Simulation summary

Q: What does PET-OMat-S (machine-learned potential) give for the (10-10) facet of PtPd3Te8 (platinum palladium telluride) [P-3m1] (film thickness 7.0 Å)?
A: The surface energy per unit area is 0.3 J/m2.

Q: What does PBEsol+D3(BJ) give for the (11-20) surface of Mg4SeTe3 [R3m] (11.2 Å film) (remark: doubtful: it includes the strain energy of another functional's geometry)?
A: The surface energy per unit area is 0.6 J/m2.

Task: estimate the DFT-PBEsol result for the (11-20) facet of LuLaO2 (lutetium lanthanum oxide) [R-3m] (film thickness 6.7 Å).
Answer: surface energy per unit area 1.6 J/m2

Q: What does SG4 give for the (11-20) facet of LaHfAu2Ga2 intermetallic [P-6m2] (film thickness 8.9 Å) (remark: doubtful: it includes the strain energy of another functional's geometry)?
A: The surface energy per unit area is 1.6 J/m2.

Task: estimate the DFT-r2SCAN result for the (11-20) surface of IrRh2Pt [R-3m] (8.1 Å film).
Answer: surface energy per unit area 2.6 J/m2

Task: estimate the DFT-r2SCAN result for the (10-10) facet of Ca3Au2AgIn3 intermetallic [P-62m] (film thickness 13.7 Å).
Answer: surface energy per unit area 0.9 J/m2

Q: What does r2SCAN+rVV10 give for the (100) facet of MgMnGe (magnesium manganese germanide) [P4/nmm] (film thickness 3.8 Å) (remark: doubtful: it includes the strain energy of another functional's geometry)?
A: The surface energy per unit area is 1.3 J/m2.

Task: estimate the DFT-r2SCAN result for the (110) facet of ScHfRhZn intermetallic [P4mm] (film thickness 9.1 Å).
Answer: surface energy per unit area 1.6 J/m2

Task: estimate the DFT-PBEsol result for the (100) facet of Au8InSn2 intermetallic [C2/m] (film thickness 7.4 Å).
Answer: surface energy per unit area 0.6 J/m2

Q: What does DFT-PBEsol give for the (001) surface of CaLaSi2 [Cmcm] (6.6 Å film)?
A: The surface energy per unit area is 1.1 J/m2.

Q: What does HSEsol give for the (101) facet of MgScNi intermetallic [P4/mmm] (film thickness 9.1 Å) (remark: doubtful: it includes the strain energy of another functional's geometry)?
A: The surface energy per unit area is 1.5 J/m2.

Q: What does DFT-PBEsol give for the (100) facet of Li2SrGeS4 [I-42m] (film thickness 6.5 Å)?
A: The surface energy per unit area is 0.4 J/m2.

Q: What does DFT-r2SCAN give for the (110) facet of NbAlC (niobium aluminum carbide) [P4/nmm] (film thickness 8.9 Å)?
A: The surface energy per unit area is 1.3 J/m2.

Q: What does MACE-MPA-0 (machine-learned potential) give for the (010) facet of PtNi2Cu3 intermetallic [Cm] (film thickness 7.8 Å)?
A: The surface energy per unit area is 1.8 J/m2.

Q: What does DFT-PBEsol give for the (001) facet of La2NiS (lanthanum nickel sulfide) [Cmcm] (film thickness 8.2 Å)?
A: The surface energy per unit area is 1.1 J/m2.

Q: What does DFT-PBEsol give for the (001) facet of Rh3Ni2CuAl6 intermetallic [C2/m] (film thickness 6.2 Å)?
A: The surface energy per unit area is 1.8 J/m2.

Task: estimate the PET-OMAD-S (machine-learned potential) result for the (010) facet of Y6AsSe5 [C2/m] (film thickness 18.1 Å).
Answer: surface energy per unit area 0.9 J/m2

Q: What does r2SCAN+D3(BJ) give for the (110) surface of AuSnSb2 [I-42d] (4.5 Å film) (remark: doubtful: it includes the strain energy of another functional's geometry)?
A: The surface energy per unit area is 0.6 J/m2.

Task: estimate the PET-OMat-S (machine-learned potential) result for the (11-20) facet of Ti2Ru4PtAl3 intermetallic [R3m] (film thickness 4.3 Å).
Answer: surface energy per unit area 2.2 J/m2

Q: What does DFT (LDA) give for the (010) surface of MgZn3O4 [P21/m] (7.5 Å film) (remark: doubtful: it includes the strain energy of another functional's geometry)?
A: The surface energy per unit area is 2.0 J/m2.

Q: What does HISS give for the (001) facet of Sr2Ag intermetallic [Pnma] (film thickness 11.1 Å) (remark: doubtful: it includes the strain energy of another functional's geometry)?
A: The surface energy per unit area is 0.4 J/m2.

Task: estimate the DFT-r2SCAN result for the (001) surface of CaPtSi [P213] (6.3 Å film).
Answer: surface energy per unit area 1.4 J/m2

Q: What does DFT-HSE06 give for the (100) facet of Zr3Ta2C5 (zirconium tantalum carbide) [C2/m] (film thickness 9.3 Å) (remark: doubtful: it includes the strain energy of another functional's geometry)?
A: The surface energy per unit area is 4.5 J/m2.

Task: estimate the vdW-DF-cx result for the (110) surface of HfTiSe4 [Imma] (7.7 Å film) (remark: doubtful: it includes the strain energy of another functional's geometry).
Answer: surface energy per unit area 0.6 J/m2

Q: What does rev-vdW-DF2 give for the (100) facet of IrRh3 intermetallic [I4/mmm] (film thickness 5.7 Å) (remark: doubtful: it includes the strain energy of another functional's geometry)?
A: The surface energy per unit area is 2.9 J/m2.

Q: What does DFT (LDA) give for the (11-20) facet of K4CdBi2 intermetallic [R-3m] (film thickness 6.1 Å) (remark: doubtful: it includes the strain energy of another functional's geometry)?
A: The surface energy per unit area is 0.2 J/m2.

Task: estimate the BLYP result for the (110) facet of Hf5Mn4Ga intermetallic [P4/mmm] (film thickness 8.9 Å) (remark: doubtful: it includes the strain energy of another functional's geometry).
Answer: surface energy per unit area 1.6 J/m2

Q: What does vdW-DF2 give for the (110) surface of Ca2La3Ir2 [C2/m] (11.2 Å film) (remark: doubtful: it includes the strain energy of another functional's geometry)?
A: The surface energy per unit area is 0.9 J/m2.

Task: estimate the DFT-PBEsol result for the (001) facet of Sc6Ag5Sn intermetallic [Immm] (film thickness 14.4 Å).
Answer: surface energy per unit area 1.3 J/m2

Task: estimate the PET-OMAD-S (machine-learned potential) result for the (100) facet of Hg3SeTe2 [I-4m2] (film thickness 6.8 Å).
Answer: surface energy per unit area 0.2 J/m2

Q: What does vdW-DF-C09 give for the (010) facet of Au6Ag5Sn intermetallic [C2/m] (film thickness 4.4 Å) (remark: doubtful: it includes the strain energy of another functional's geometry)?
A: The surface energy per unit area is 1.6 J/m2.

Q: What does r2SCAN+rVV10 give for the (010) facet of Ni3AgSn2Bi intermetallic [Cm] (film thickness 6.3 Å) (remark: doubtful: it includes the strain energy of another functional's geometry)?
A: The surface energy per unit area is 1.2 J/m2.